Formula & Symmetry & Case & Functional & Remark & Result \\
\hline
Tl2HfSe3 & P21/m & sheet, 2 layers & DFT (r2SCAN) & - & hole effective mass mh* harmonically averaged over directions 0.430 mₑ \\
monoclinic TaGaOCl4 & C2 & 2D form, number of layers: 3 & DFT (PBEsol) & - & hole effective mass mh* harmonically averaged over directions 0.617 mₑ \\
monoclinic HfSnS4 & C2/c & 2D form, number of layers: 2 & r2SCAN+rVV10 & - & hole effective mass mh* harmonically averaged over directions 0.637 mₑ \\
Sr2La3ScSn2O12 & R3 & - & HLE16 & doubtful & hole effective mass mh* harmonically averaged over directions 3.554 mₑ \\
tetragonal Rb2CaH4 & I4/mmm & - & DFT (r2SCAN) & - & hole effective mass mh* harmonically averaged over directions 1.692 mₑ \\
rhombohedral Sb2SSe2 & R3m & - & HSE03 & doubtful & hole effective mass mh* harmonically averaged over directions 1.437 mₑ \\
monoclinic PbBiO2F & P2_1/m & - & HISS & doubtful & hole effective mass mh* harmonically averaged over directions 1.699 mₑ \\
cubic BaSrCrNbO6 & F-43m & - & DFT (r2SCAN) & not the ground state; doubtful & hole effective mass mh* harmonically averaged over directions 2.701 mₑ \\
cubic K4Ba4Hg4Bi3Sb & P-43m & - & r2SCAN+D3(BJ) & - & hole effective mass mh* harmonically averaged over directions 0.311 mₑ \\
tetragonal Fr4TlBr5 & I4 & - & MS0 & doubtful & hole effective mass mh* harmonically averaged over directions 2.944 mₑ \\
triclinic BeAg2SiTe3Se & P1 & - & HLE17 & - & hole effective mass mh* harmonically averaged over directions 0.377 mₑ; median ħω of optical transitions 4.814 eV \\
monoclinic Sn2Pt2SSe7 & Cm & 2D form, 1-layer slab & DFT (r2SCAN) & - & hole effective mass mh* harmonically averaged over directions 0.435 mₑ \\
hexagonal NaIBr2 & P6_3/mmc & - & DFT (r2SCAN) & - & hole effective mass mh* harmonically averaged over directions 1.454 mₑ \\
HfSi6C7 & Imm2 & - & DFT (PBEsol) & - & hole effective mass mh* harmonically averaged over directions 0.700 mₑ \\
monoclinic MgHgZn2Te3Se & Cm & - & DFT (PBEsol) & - & hole effective mass mh* harmonically averaged over directions 0.187 mₑ; enthalpy of mixing ΔH_mix from the I-42m end members MgHgZn2Se4 and MgHgZn2Te4 7.169 meV/atom \\
orthorhombic AuRhGeSe4 & Imma & - & DFT (r2SCAN) & doubtful: the gap is so narrow that the bands may be inverted & hole effective mass mh* harmonically averaged over directions 0.509 mₑ \\
tetragonal Ba2MgS2I2 & I4/mmm & - & DFT (r2SCAN) & - & hole effective mass mh* harmonically averaged over directions 0.878 mₑ \\
orthorhombic NaSr2Pb2B3N6 & Fmmm & - & DFT (PBEsol) & doubtful & hole effective mass mh* harmonically averaged over directions 0.542 mₑ \\
triclinic Y3CuO6 & P-1 & - & DFT (PBEsol) & doubtful & hole effective mass mh* harmonically averaged over directions 1.365 mₑ \\
cubic CsLiSeO4 & F-43m & - & r2SCAN+rVV10 & doubtful & hole effective mass mh* harmonically averaged over directions 2.700 mₑ \\
monoclinic BeZnSi2As4 & C2 & - & DFT (PBEsol) & - & hole effective mass mh* harmonically averaged over directions 0.211 mₑ \\
BeZnTeS & Cm & - & DFT (PBEsol) & doubtful & hole effective mass mh* harmonically averaged over directions 0.308 mₑ \\
monoclinic In3GaAl2N6 & C2 & - & r2SCAN+D3(BJ) & doubtful & hole effective mass mh* harmonically averaged over directions 0.411 mₑ \\
monoclinic BeCuGaSe3 & Cm & - & PBEsol+U & doubtful & hole effective mass mh* harmonically averaged over directions 0.761 mₑ \\